First-principles data

Sr3AsBi (Pmmn), (100) surface, 7.2 Å film by HSE06 hybrid DFT -> electron affinity 3.56 eV